Computed values

Pt3Ni4Ge4 (P3m1), Fe substituting for Pt (14-fold site), 1 in 9 | PET-OMat-S (machine-learned potential) | substitution energy E_sub: 0.67 eV
AgAlTe₂ (I4̄2d), point defect Cd_Ag, substituted fraction x = 1/8 | PET-OMat-S (machine-learned potential) | substitution energy E_sub: 0.11 eV
Ba₂RuFeO₆ (Fm3̄m), point defect S_O, substituted fraction x = 1/24 | DFT-PBEsol (remark: not the ground state; doubtful) | substitution energy E_sub: 2.90 eV
Cu₂ZnSiSSe₃ (Cm), point defect Ga_Zn, substituted fraction x = 1/4 | DFT-PBEsol | substitution energy E_sub: 1.00 eV